First-principles data

Formula; System; Method; Remark; Result
Sn–O bond-breaking reaction of HCl with the Sn(CH3)(OH)2-OSn(OH)2CH3 cluster (Sn-oxo photoresist model) in water; via initial addition of the incoming ligand to the metal, 1 M etchant as a preformed complex, 3 added explicit waters; ωB97M-V/C-PCM//B3LYP-D4; "this method missed its lab check; includes the metal's uptake of water; the metal may hold too few waters; forms with a further bridge, which can be much lower, were left out"; "free energy of the pre-reaction complex with respect to the isolated reactants at 25 °C -44.0 kJ mol⁻¹; first transition-state free energy with respect to infinitely separated reactants (tin–chlorine bond formation and hydrogen transfer, 25 °C) -8.8 kJ mol⁻¹; intermediate free energy referenced to the free reactants (bond not yet broken, entering group other than water bonded to the metal, 25 °C) -80.8 kJ mol⁻¹; ΔG(separated reactants → product complex) at 25 °C -65.1 kJ mol⁻¹"
aqueous cleavage of the Si-N bond of Si(OPO(OH)2)(OH)2-NHSiH3 (a cluster model of nitride in phosphoric acid) by acid hydrolysis with H3O⁺; 3 additional explicit H₂O, etchant at 1 mol L⁻¹, associative reaction path; PBE0-D3(BJ)/SMD//B3LYP-D4; this method missed its lab check; "free energy of the pre-reaction complex with respect to the isolated reactants at 25 °C 4.2 kJ mol⁻¹; activation free energy from the separated reactants to the first transition state (Si–O bond formation) at 25 °C 20.8 kJ mol⁻¹; relative Gibbs energy of intermediate 1 (adduct, 25 °C, separated reactants = 0) 0.1 kJ mol⁻¹; relative Gibbs energy of TS2 (hydrogen transfer, 25 °C, separated reactants as zero) 3.7 kJ mol⁻¹; Gibbs energy ΔG of the 2nd intermediate (addition complex) relative to the infinitely separated reactants at 25 °C -2.6 kJ mol⁻¹; free energy at 25 °C of the third activated complex (cleavage of the Si-N bond) with the separated reactants taken as zero 14.8 kJ mol⁻¹"
the aqueous cleavage of the Al-O bond of AlF2(H2O)-OAl(OH)2(H2O) (a cluster model of Al2O3) by HF; 3 further explicit waters, etchant at 1 mol/L, a path on which the metal first binds the new group; r2SCAN-D4/SMD//B3LYP-D4; "this method missed its lab check; includes the metal's uptake of water; the metal may hold too few waters; forms with a further bridge, which can be much lower, were left out"; "free energy of the pre-reaction complex with respect to the isolated reactants at 25 °C -25.6 kJ mol⁻¹; first transition-state free energy with respect to infinitely separated reactants (aluminum–fluorine bond formation and hydrogen transfer, 25 °C) -10.1 kJ mol⁻¹; intermediate free energy referenced to the free reactants (bond not yet broken, entering group other than water bonded to the metal, 25 °C) -45.6 kJ mol⁻¹; Gibbs free energy change ΔG on going from the separated reactants to the second TS (Al–O scission) at 25 °C -19.0 kJ mol⁻¹; ΔG(separated reactants → product complex) at 25 °C -43.3 kJ mol⁻¹"
aqueous oxidation of the Si-Si bond of SiH2(OH)-Si(SiH3)2GeH3 (a cluster model of SiGe) by HO2⁻; with 3 extra water molecules treated explicitly, 1 mol L⁻¹ etchant, oxidation via a multistep mechanism; ωB97M-V/C-PCM//B3LYP-D4; this method missed its lab check; "free energy of the pre-reaction complex with respect to the isolated reactants at 25 °C -13.0 kJ mol⁻¹; activation free energy from the separated reactants to the first transition state (Si–O bond formation) at 25 °C 11.4 kJ mol⁻¹; ΔG(separated reactants → intermediate adduct) at 25 °C -6.8 kJ mol⁻¹; free energy of the second transition state (Si–O bond forming, Si–Si and O–O bonds breaking, hydrogen transfer) with respect to the isolated reactants at 25 °C -4.6 kJ mol⁻¹; ΔG(separated reactants → product complex) at 25 °C -516.3 kJ mol⁻¹"
Ge–H bond cleavage in the germanium cluster model GeH(GeH3)2-H by HF2⁻ in aqueous solution; no further explicit waters, etchant at 1 mol/L, direct path with no adduct; ωB97M-V/SMD//B3LYP-D4; "this method missed its lab check; with so few waters the separated reactants lie too high, so the etchant seems too reactive"; "free energy of the pre-reaction complex with respect to the isolated reactants at 25 °C 24.9 kJ mol⁻¹; free energy change at 25 °C from the separate reactants to the transition state for Ge-F bond making, Ge-H bond breaking and H transfer 125.3 kJ mol⁻¹; ΔG(separated reactants → product complex) at 25 °C 18.3 kJ mol⁻¹"
aqueous-phase oxidation of Ge(SiH3)(OH)2-SiH3 (a model cluster for SiGe) with H2O2 at the Ge-Si bond; with 4 extra water molecules treated explicitly, 1 mol L⁻¹ etchant, oxidation via a multistep mechanism; ωB97M-V/SMD//B3LYP-D4; this method missed its lab check; "free energy of the pre-reaction complex with respect to the isolated reactants at 25 °C 16.6 kJ mol⁻¹; G_rel (intermediate, scissile bond intact, 25 °C, zero at separated reactants) 74.5 kJ mol⁻¹; Gibbs energy of the second transition state relative to the separated reactants (Ge-O forms, Ge-Si breaks, O-O breaks and 3 H transfers, 25 °C) 92.8 kJ/mol; ΔG(separated reactants → product complex) at 25 °C -442.7 kJ mol⁻¹"
the aqueous cleavage of the Ge-O bond of GeCl2(OH)-OGeH3 (a cluster model of GeO2) by HF; 3 further explicit waters, etchant at 1 mol/L, associative path; r2SCAN-D4/SMD//B3LYP-D4; this method missed its lab check; "free energy of the pre-reaction complex with respect to the isolated reactants at 25 °C 14.1 kJ mol⁻¹; ΔG‡(TS1) relative to separated reactants (Ge–F formation + 2 H transfers, 25 °C) 26.7 kJ mol⁻¹; relative Gibbs energy of intermediate 1 (adduct, 25 °C, separated reactants = 0) 8.5 kJ mol⁻¹; relative Gibbs energy of TS2 (hydrogen transfer, 25 °C, separated reactants as zero) 11.7 kJ mol⁻¹; Gibbs energy ΔG of the 2nd intermediate (addition complex) relative to the infinitely separated reactants at 25 °C 17.4 kJ mol⁻¹; ΔG(separated reactants → product complex) at 25 °C 7.6 kJ mol⁻¹"
the aqueous cleavage of the Si-N bond of Si(OSi(OH)3)(OH)2-NHSiH3 (a cluster model of nitride with silica on it) by HF with H3O⁺; 3 further explicit waters, etchant at 1 mol/L, its parts already together, associative path; ωB97M-V/SMD//B3LYP-D4; this method missed its lab check; "free energy of the pre-reaction complex with respect to the isolated reactants at 25 °C 18.7 kJ mol⁻¹; activation free energy from the separated reactants to the first transition state (Si–F bond formation) at 25 °C 26.6 kJ mol⁻¹; ΔG(separated reactants → intermediate adduct) at 25 °C -20.2 kJ mol⁻¹; Gibbs free energy change ΔG on going from the separated reactants to the second TS (Si–N scission) at 25 °C -5.6 kJ mol⁻¹; ΔG(separated reactants → product complex) at 25 °C -72.8 kJ mol⁻¹"
the aqueous cleavage of the As-O bond of As(OH)2-OAs(OH)2 (a cluster model of the native oxide of a III-V compound of As) by acid hydrolysis with H3O⁺; 3 further explicit waters, etchant at 1 mol/L, associative path; LC-ωPBE-D3(BJ)/SMD//B3LYP-D4; "this method missed its lab check; probably too high, as the hydronium must stay beside the bond"; "free energy of the pre-reaction complex with respect to the isolated reactants at 25 °C 15.7 kJ mol⁻¹; ΔG(separated reactants → intermediate adduct) at 25 °C 68.2 kJ mol⁻¹; ΔG(separated reactants → product complex) at 25 °C 22.9 kJ mol⁻¹"
Ge–H bond cleavage in Ge(OH)3-H by OH⁻ in aqueous solution; 3 additional explicit H₂O, etchant at 1 mol L⁻¹, associative reaction path; ωB97M-V/SMD//B3LYP-D4; this method missed its lab check; "free energy of the pre-reaction complex with respect to the isolated reactants at 25 °C 5.8 kJ mol⁻¹; first transition-state free energy with respect to infinitely separated reactants (germanium–oxygen bond formation and hydrogen transfer, 25 °C) 30.5 kJ mol⁻¹; relative Gibbs energy of intermediate 1 (adduct, 25 °C, separated reactants = 0) 5.3 kJ mol⁻¹; Gibbs free energy change ΔG on going from the separated reactants to the second TS (Ge–H scission) at 25 °C 93.1 kJ mol⁻¹; relative free energy of the bond-cleaved second intermediate bearing a new group on its center (25 °C, sum of isolated reactants set to zero) 83.0 kJ mol⁻¹; Gibbs free energy of TS3 (H transfer) relative to the separated reactants at 25 °C 84.6 kJ mol⁻¹"
aqueous cleavage of the Si-H bond of Si(SiH3)(PH2)(OH)-H (a cluster model of silicon with phosphorus) by HF; 3 additional explicit H₂O, etchant at 1 mol L⁻¹, associative reaction path; PBE0-D3(BJ)/SMD//B3LYP-D4; this method missed its lab check; "free energy of the pre-reaction complex with respect to the isolated reactants at 25 °C 17.9 kJ mol⁻¹; ΔG(separated reactants → intermediate adduct) at 25 °C 51.9 kJ mol⁻¹; ΔG(separated reactants → TS2) for Si–H bond cleavage with transfer of H at 25 °C 57.5 kJ mol⁻¹; ΔG(separated reactants → product complex) at 25 °C -67.6 kJ mol⁻¹"
HF-assisted Si-O hydrolysis step in aqueous etching of SiO2 (modeled by the Si(OH)2F-OSiH3 cluster); 3 additional explicit H₂O, etchant at 1 mol L⁻¹, associative reaction path; ωB97M-V/SMD//B3LYP-D4; this method missed its lab check; "free energy of the pre-reaction complex with respect to the isolated reactants at 25 °C 18.2 kJ mol⁻¹; first transition-state free energy with respect to infinitely separated reactants (silicon–oxygen bond formation and hydrogen transfer, 25 °C) 67.1 kJ mol⁻¹; relative Gibbs energy of intermediate 1 (adduct, 25 °C, separated reactants = 0) 61.8 kJ mol⁻¹; Gibbs energy ΔG of the 2nd intermediate (addition complex) relative to the infinitely separated reactants at 25 °C 58.5 kJ mol⁻¹; free energy at 25 °C of the third activated complex (cleavage of the Si-O bond) with the separated reactants taken as zero 59.0 kJ mol⁻¹; ΔG(separated reactants → product complex) at 25 °C 32.7 kJ mol⁻¹"
the aqueous cleavage of the Si-C bond of Si(NH2)3-CH2SiH3 (a cluster model of SiCN) by F⁻; 3 further explicit waters, etchant at 1 mol/L, associative path; PBE0-D3(BJ)/SMD//B3LYP-D4; this method missed its lab check; "free energy of the pre-reaction complex with respect to the isolated reactants at 25 °C 23.0 kJ mol⁻¹; activation free energy from the separated reactants to the first transition state (Si–F bond formation) at 25 °C 73.2 kJ mol⁻¹; ΔG(separated reactants → intermediate adduct) at 25 °C 57.7 kJ mol⁻¹; ΔG‡(TS2) with respect to the separated reactants for Si–C scission with H transfer at 25 °C 146.7 kJ mol⁻¹; ΔG(separated reactants → product complex) at 25 °C -34.0 kJ mol⁻¹"
the aqueous cleavage of the Si-Si bond of SiH2(SiH3)-SiH3 (a cluster model of silicon) by NH2O⁻; 3 further explicit waters, etchant at 1 mol/L, associative path; PBE0-D3(BJ)/SMD//B3LYP-D4; this method missed its lab check; "free energy of the pre-reaction complex with respect to the isolated reactants at 25 °C 26.4 kJ mol⁻¹; activation free energy from the separated reactants to the first transition state (Si–O bond formation) at 25 °C 29.2 kJ mol⁻¹; relative Gibbs energy of intermediate 1 (adduct, 25 °C, separated reactants = 0) 13.4 kJ mol⁻¹; ΔG_TS2 (Si-Si breaking, T = 25 °C, relative to the free reactants) 53.1 kJ mol⁻¹; relative free energy of the bond-cleaved second intermediate bearing a new group on its center (25 °C, sum of isolated reactants set to zero) 51.2 kJ mol⁻¹; Gibbs free energy of TS3 (H transfer) relative to the separated reactants at 25 °C 73.4 kJ mol⁻¹"
aqueous oxidation of the Si-Si bond of Si(SiH3)(PH2)(OH)-SiH3 (a cluster model of silicon with phosphorus) by peracetic acid; with 3 extra water molecules treated explicitly, 1 mol L⁻¹ etchant, oxidation via a multistep mechanism; ωB97M-V/SMD//B3LYP-D4; this method missed its lab check; "free energy of the pre-reaction complex with respect to the isolated reactants at 25 °C 21.3 kJ mol⁻¹; first transition-state free energy with respect to infinitely separated reactants (silicon–oxygen bond formation and hydrogen transfer, 25 °C) 76.7 kJ mol⁻¹; ΔG(separated reactants → intermediate adduct) at 25 °C 70.2 kJ mol⁻¹; free energy of the second transition state (formation of the Si-O bond with cleavage of the Si-Si and O-O bonds) with respect to the isolated reactants at 25 °C 88.5 kJ mol⁻¹; ΔG(separated reactants → product complex) at 25 °C -509.6 kJ mol⁻¹"
aqueous cleavage of the Si-O bond of Si(CH3)3-OSi(OH)3 (a cluster model of a silylated oxide or low-k film) by HO2⁻ (keeping its O-O bond); 3 additional explicit H₂O, etchant at 1 mol L⁻¹, associative reaction path; r2SCAN-D4/SMD//B3LYP-D4; this method missed its lab check; "free energy of the pre-reaction complex with respect to the isolated reactants at 25 °C -20.4 kJ mol⁻¹; ΔG(separated reactants → intermediate adduct) at 25 °C 51.4 kJ mol⁻¹; Gibbs free energy change ΔG on going from the separated reactants to the second TS (Si–O scission) at 25 °C 61.6 kJ mol⁻¹; ΔG(separated reactants → product complex) at 25 °C -2.4 kJ mol⁻¹"
Ti-N bond breaking by aqueous HF etchant on surface-oxidized Ti nitride (surface cluster model Ti(OH)3-NH2); microsolvated by 3 extra waters, 1 mol/L etchant, metal binds the entering ligand first; ωB97M-V/C-PCM//B3LYP-D4; "this method missed its lab check; includes the metal's uptake of water; the metal may hold too few waters"; "free energy of the pre-reaction complex with respect to the isolated reactants at 25 °C -19.6 kJ mol⁻¹; activation free energy from the separated reactants to the first transition state (Ti–F bond formation) at 25 °C 3.0 kJ mol⁻¹; intermediate free energy referenced to the free reactants (bond not yet broken, entering group other than water bonded to the metal, 25 °C) -54.0 kJ mol⁻¹; Gibbs free energy change ΔG on going from the separated reactants to the second TS (Ti–N scission) at 25 °C -24.8 kJ mol⁻¹; ΔG(separated reactants → product complex) at 25 °C -50.8 kJ mol⁻¹"
reaction in which solvent water hydrolyzes the Zr–N bond of a ZrF3-NHZr(OH)3 cluster mimicking an oxidized zirconium nitride surface; hydrolysis in pure water, 3 additional explicit water molecules; r2SCAN-D4/SMD//B3LYP-D4; "this method missed its lab check; includes the metal's uptake of water; the metal may hold too few waters; forms with a further bridge, which can be much lower, were left out"; "free energy of the pre-reaction complex with respect to the isolated reactants at 25 °C -169.2 kJ mol⁻¹; ΔG‡ (Zr–N cleavage, 25 °C, vs. separated reactants) -99.9 kJ mol⁻¹; ΔG(separated reactants → product complex) at 25 °C -212.8 kJ mol⁻¹"
aqueous Zr(OH)3-OZr(OH)3 + Cl⁻ reaction (Zr–O cleavage, ZrO2 cluster model); microsolvated by 3 extra waters, 1 mol/L etchant, metal binds the entering ligand first; LC-ωPBE-D3(BJ)/SMD//B3LYP-D4; "this method missed its lab check; includes the metal's uptake of water; the metal may hold too few waters; forms with a further bridge, which can be much lower, were left out"; "free energy of the pre-reaction complex with respect to the isolated reactants at 25 °C -60.5 kJ mol⁻¹; activation free energy from the separated reactants to the first transition state (Zr–Cl bond formation) at 25 °C -39.0 kJ mol⁻¹; intermediate free energy referenced to the free reactants (bond not yet broken, entering group other than water bonded to the metal, 25 °C) -73.6 kJ mol⁻¹; Gibbs free energy change ΔG on going from the separated reactants to the second TS (Zr–O scission) at 25 °C -20.4 kJ mol⁻¹; ΔG(separated reactants → product complex) at 25 °C -27.9 kJ mol⁻¹"
the aqueous oxidation of the Si-Si bond of SiH2(OH)-SiH2BH3⁻ (a cluster model of boron-doped silicon) by peracetic acid; 3 further explicit waters, etchant at 1 mol/L, multistep oxidation; ωB97M-V/SMD//B3LYP-D4; this method missed its lab check; "free energy of the pre-reaction complex with respect to the isolated reactants at 25 °C 20.4 kJ mol⁻¹; activation free energy from the separated reactants to the first transition state (Si–O bond formation) at 25 °C 96.5 kJ mol⁻¹; ΔG(separated reactants → intermediate adduct) at 25 °C 40.8 kJ mol⁻¹; Gibbs energy of the second transition state relative to the separated reactants (2 Si-O bonds form, Si-Si breaks and O-O breaks, 25 °C) 91.2 kJ/mol; ΔG(separated reactants → product complex) at 25 °C -516.7 kJ mol⁻¹"
aqueous-phase oxidation by peroxyacetic acid of the Si-Si bond in silicon modeled as a SiH(SiH3)2-SiH3 cluster; etchant conc. 1 M, single-step oxidation, 3 added explicit H₂O; DLPNO-CCSD(T)/CBS//B3LYP-D4 plus ωB97M-V/SMD solvation; this method missed its lab check; "free energy of the pre-reaction complex with respect to the isolated reactants at 25 °C 24.2 kJ mol⁻¹; Gibbs energy of the transition state relative to the separated reactants (2 Si-O bonds form, Si-Si breaks, O-O breaks and 2 H transfers, 25 °C) 110.8 kJ/mol; ΔG(separated reactants → product complex) at 25 °C -457.4 kJ mol⁻¹"
the aqueous cleavage of the Al-O bond of Al(OH)F(H2O)-OAl(OH)2(H2O) (a cluster model of Al2O3) by HF2⁻; 3 further explicit waters, etchant at 1 mol/L, a path on which the metal first binds the new group; r2SCAN-D4/SMD//B3LYP-D4; "this method missed its lab check; includes the metal's uptake of water; the metal may hold too few waters; forms with a further bridge, which can be much lower, were left out"; "free energy of the pre-reaction complex with respect to the isolated reactants at 25 °C -20.1 kJ mol⁻¹; first transition-state free energy with respect to infinitely separated reactants (aluminum–fluorine bond formation and hydrogen transfer, 25 °C) -4.4 kJ mol⁻¹; ΔG for forming the first intermediate, with the bond unbroken and a new non-water ligand on the metal, from the separate reactants at 25 °C -73.9 kJ mol⁻¹; G_rel(TS2) at 25 °C (Al–F bond making, isolated reactants = 0) -38.8 kJ mol⁻¹; Gibbs free energy change at 25 °C from the separated reactants to the second intermediate, with the bond intact and a new non-water ligand on the metal center -97.2 kJ mol⁻¹; free energy at 25 °C of the third activated complex (cleavage of the Al-O bond) with the separated reactants taken as zero -61.3 kJ mol⁻¹"
aqueous-phase Si–Br cleavage through HF attack on a Si(SiH3)3–Br cluster representing silicon after halogen etching; 3 additional explicit H₂O, etchant at 1 mol L⁻¹, associative reaction path; PBE0-D3(BJ)/SMD//B3LYP-D4; this method missed its lab check; "free energy of the pre-reaction complex with respect to the isolated reactants at 25 °C 32.4 kJ mol⁻¹; ΔG‡(TS1) relative to separated reactants (Si–F formation + 2 H transfers, 25 °C) 36.6 kJ mol⁻¹; ΔG(separated reactants → intermediate adduct) at 25 °C 6.7 kJ mol⁻¹; ΔG(separated reactants → product complex) at 25 °C -3.1 kJ mol⁻¹"
Si-N cleavage reaction in the SiN_x wet etch by aqueous H3PO4 (model cluster Si(NHSiH3)(NH2)2-NHSiH3); 3 additional explicit H₂O, etchant at 1 mol L⁻¹, associative reaction path; LC-ωPBE-D3(BJ)/SMD//B3LYP-D4; this method missed its lab check; "free energy of the pre-reaction complex with respect to the isolated reactants at 25 °C -12.0 kJ mol⁻¹; activation free energy from the separated reactants to the first transition state (Si–O bond formation) at 25 °C 5.8 kJ mol⁻¹; relative Gibbs energy of intermediate 1 (adduct, 25 °C, separated reactants = 0) -37.8 kJ mol⁻¹; Gibbs energy ΔG at 25 °C of transition state 2 (2 hydrogen transfers) referenced to infinitely separated reactants -16.5 kJ mol⁻¹; Gibbs energy ΔG of the 2nd intermediate (addition complex) relative to the infinitely separated reactants at 25 °C -43.4 kJ mol⁻¹; free energy at 25 °C of the third activated complex (cleavage of the Si-N bond) with the separated reactants taken as zero -25.7 kJ mol⁻¹"